compound & space group & method & remark & ΔE_mix vs. I4/mcm SrTiO3 and I4/mcm SrSnO3 [meV atom⁻¹] \\
\hline
Sr2TiSnO6 & I4/m & RPBE & doubtful: it includes the strain energy of another functional's geometry & 4.498 \\